First-principles data

We ran PBEsol ΔSCF on HSE06 geometries on a Ga atom (bonded to 1 H at 1.54 Å and 3 O at 1.81 to 1.87 Å; bonded to the added H; 2.8 Å into the amorphous SiO2 from the interface at the N face (000-1) of GaN) at interstitial H (charge -1; 4.0 Å into the amorphous SiO2 from the interface at the N face (000-1) of GaN) in a stack of SiO2 on the polar faces of GaN (remark: atoms' shifts narrowly missed their lab check; one small model of the interface; atoms move off their sites) and found that its initial-state part of the Ga 2p shift (relative to the same atom without the defect) is -1.08 eV and its final-state (screening) part of the Ga 2p shift (relative to the same atom without the defect) is 0.14 eV.